Calculated properties

CsMgH3 [R-3m]
functional: DFT (r2SCAN)
magnetic moment: 0.0 Bohr magnetons per atom

Zn2ZrTiN4 [Pm]
functional: DFT (r2SCAN)
magnetic moment: 0.0 Bohr magnetons per atom

LaCoSi [P4/nmm]
functional: DFT (PBE)
magnetic moment: 0.1 Bohr magnetons per atom

K4Y3Cu3S8 [C2/m]
functional: DFT (r2SCAN)
magnetic moment: 0.0 Bohr magnetons per atom